With DFT (r2SCAN), we obtain for a neutral O vacancy (site 2 of 2) in SiO2 (space group P213) (24-atom cell) (remark: doubtful) a maximum host-atom displacement Δr_max of 0.963 Å.

Calculations on the (11-20) surface of Ca2NCl (space group R-3m) (10.9 Å film) with DFT (PBEsol) yield an electron affinity (EA) of 1.62 eV.